Calculated properties

rev-vdW-DF2 predicts that Al2 Nb2 Ti3(10-11) [R-3m, rhombohedral] (7.6 Å film) (remark: doubtful: it includes the strain energy of another functional's geometry) has a surface energy of 2.32 J m-2.
r2SCAN predicts that the (010) surface of MgZnS2 [Pnma] (3.7 Å film) (remark: doubtful: the cells may differ in a second way, such as a distortion that only some of them made, so their differences needn't come from the stated change) has an E_vac − E_CBM of 2.89 eV.
HSE06 gives a neutral Y vacancy in Y2IrNi [Fm-3m] (32-atom cell, from the pure elements) (remark: doubtful: it includes the strain energy of another functional's geometry) a ΔE_f of 3.29 eV.
PBEsol predicts that a V_{N}⁰ center in N1 Ni1 O1 Sc1 [Pmmm, orthorhombic] (32-atom cell, from the pure elements) has a ΔE_f of 1.46 eV.
LDA+SOC predicts that Fe3 Ni1 Pt2 [C2/m, monoclinic] has a total magnetic moment per atom of 1.55 Bohr magnetons per atom.
HISS predicts that Ag2 S2 Sn1 Te1(100) [Cmc2_1, orthorhombic] (18.4 Å film) has a computed band-gap energy of 2.04 eV.
BLYP predicts that a Te_{Cd}⁰ center (site 2 of 4) in Cd4 Hg2 S3 Te3 [P1, triclinic] (24-atom cell) (remark: doubtful) has a cell spin magnetic moment of 0.215 Bohr magnetons and a maximum local spin moment of 0.086 Bohr magnetons.
PBEsol predicts that the (0001) surface of hexagonal TbH3O3 [P63/m] (3.5 Å film) has a total magnetic moment per atom of 0.86 Bohr magnetons per atom.
PBEsol predicts that Hf1 N5 Nb1 Zr3(010) [Imm2, orthorhombic] (9.0 Å film) has a computed band-gap energy of 0.00 eV.
HSE06 predicts that the (010) surface of Y3CoTe [P21/m] (9.7 Å film) has a workfunction of 3.02 eV.
HSE06 predicts that the (11-20) surface of KPbP [P63mc] (4.1 Å film) has an ionization potential (IP) of 3.38 eV.
r2SCAN+D4 gives a neutral I vacancy (next to 2 Zn) in CdZnI4 [P-4m2] (24-atom cell, from the pure elements) (remark: doubtful: it includes the strain energy of another functional's geometry) a ΔE_f of 3.31 eV.